Simulation summary

1. trigonal Rh₂In₃ [P3̄m1]: DFT-LDA average volume per atom 18.4 Å³/atom
2. Cd2HgSeTe2 [Cm]: DFT (PBEsol) Hill shear modulus 14.25 GPa, aggregate Young's modulus Y (VRH) 38.62 GPa, Hill-averaged Poisson ratio 0.355, longitudinal wave speed cL in a polycrystal 3.117 km/s, isotropic aggregate VS 1.477 km/s, ΘD (elastic) 155.5 K
3. VMo2CrO6 [R3], at 8 GPa: DFT (PBEsol) average volume per atom 9.4 Å³/atom
4. tetragonal ordered CuGa₀.₅Al₀.₅Se₂ [I4̄]: DFT (PBEsol) (remark: without LO-TO splitting) highest optical phonon frequency at Γ 342 cm^-1
5. Ag2MnSnSe4 [I-42m]: SevenNet-l3i5 (machine-learned potential) compression modulus 44 GPa
6. monoclinic ordered MgSn₀.₅Si₀.₅O₃ [C2/m]: DFT (PBEsol) ΘD (elastic) 510.7 K
7. Cs3RbAuBr3 [Amm2]: PET-OMat-S (machine-learned potential) average volume per atom 49.1 Å³/atom
8. monoclinic RbBe₂F₅ [C2]: DFT (PBEsol) ε(0) 5.1